Calculated properties

crystal	space group	case	theory	remark	result
Al6AuCuLa6Si4	P-62m	-	LDA	-	N(E) within ~0.4 eV of E_F 0.456 states/eV per atom
La2Ni2Au	Cmmm	-	MGGAC	-	N(E) within ~0.2 eV of E_F 0.777 states/eV per atom
CoCu3Ni	R3m	(11-20) surface, 7.4 Å film	HSE06	doubtful: it includes the strain energy of another functional's geometry	γ_surf 1.60 J/m2
S4V5	I4/m	P_S center, 1 in 12	LDA	-	N(E) within ~0.4 eV of E_F 0.647 states/eV per atom
Ca4In5Y	P4/mmm	(110) surface, 5.4 Å film	r2SCAN	-	mean nearest-neighbour distance 3.288 Å; slab thickness between the outermost nuclei 3.189 Å; minimum interatomic distance 3.223 Å
HfZr2TiS8	-	neutral S vacancy (site 8 of 8) in a sheet, 36-atom cell, from the pure elements	r2SCAN+D3(BJ)	doubtful: it includes the strain energy of another functional's geometry	formation enthalpy 3.04 eV
Al2Hf3InNiRh2	Cm	neutral Al_Rh center, 27-atom cell	r2SCAN	-	N(E) within ~0.4 eV of E_F 0.370 states/eV per atom
anti-CdI2-type dititanium oxide	-	Mn_Ti center, 1 in 18	HSE06	-	N(E) within ~0.4 eV of E_F 0.225 states/eV per atom; near-E_F spin polarization 8.30 %; total magnetic moment per cell 4.481 Bohr magnetons; largest single-site spin moment (m_max) 4.091 Bohr magnetons
Br4NaTl3	Cmmm	Te_Br center (next to 2 Na and 4 Tl), 25% Te	HSE06	doubtful	total magnetic moment per cell 0.167 Bohr magnetons; largest single-site spin moment (m_max) 0.083 Bohr magnetons
AsTi2	P31m	Mo_Ti center (11-fold site), 1 in 18	PBEsol	-	N(E) within ~0.4 eV of E_F 0.853 states/eV per atom
Ni3Sn-type Pt3U	-	(0001) surface, 7.4 Å film	PBEsol	-	N(E) within ~0.2 eV of E_F 1.817 states/eV per atom; near-E_F spin polarization 87.42 %; largest single-site spin moment (m_max) 1.634 Bohr magnetons
Ga2HfY2	P4/mbm	(100) surface, 7.3 Å film	PBEsol	-	N(E) within ~0.2 eV of E_F 1.183 states/eV per atom